Calculated properties

crystal  case  method  remark  result
interstitial B at the tetragonal MoSi2(110)/Ti-terminated TiN(111) interface  site of lowest segregation energy, one solute atom per 0.71 nm², near-coincidence match of 4:9 surface cells, in-plane rotation 0.1°, misfit accommodated by straining TiN 0.9% and 0.6%  DFT (r2SCAN)  an idealized interface, with no sites tried inside the TiN  shortest B-Si distance from the solute 1.89 Å; shortest B-Ti distance from the solute 2.12 Å; shortest B-Mo distance from the solute 2.45 Å; Bader charge of the B solute -2.30 e; Hirshfeld magnetic moment of the B solute 0.00 μB; Voronoi volume of the B solute 9.7 Å³
B interstitial segregant at the (103)[010] symmetrical tilt grain boundary in C11b-type MoSi2  most energetically favourable site, 1 impurity atom per 0.99 nm²  DFT (r2SCAN)  -  shortest B-Si distance from the solute 1.91 Å; shortest B-Mo distance from the solute 2.17 Å; Bader charge of the B solute -2.34 e; Voronoi volume of the B solute 8.8 Å³
B substituting for Si at the Σ5 (310)[001] symmetric tilt grain boundary in fluorite NiSi2  most energetically favourable site, 1 impurity atom per 0.92 nm²  DFT (r2SCAN)  -  shortest B-Si distance from the solute 2.11 Å; shortest B-Ni distance from the solute 2.14 Å; Bader charge of the B solute -1.25 e; Voronoi volume of the B solute 12.9 Å³
B replacing Si at the Σ11 (113)[1-10] STGB in fluorite-structure CoSi2  most energetically favourable site, 1 impurity atom per 0.94 nm²  DFT (r2SCAN)  -  shortest B-Si distance from the solute 2.06 Å; shortest B-Co distance from the solute 2.10 Å; Bader charge of the B solute -0.66 e; Voronoi volume of the B solute 10.7 Å³
B interstitial at the coincidence-lattice interface between tetragonal WSi2(110) and Si-terminated 3C-SiC(111)  site of lowest segregation energy, one solute atom per 0.71 nm², near-coincidence match of 4:9 surface cells, in-plane rotation 0.2°, misfit accommodated by straining SiC -1.7% and -2.5%  DFT (r2SCAN)  an idealized interface, with no sites tried inside the SiC  shortest B-Si distance from the solute 1.88 Å; shortest B-W distance from the solute 2.44 Å; Bader charge of the B solute -2.30 e; Voronoi volume of the B solute 10.1 Å³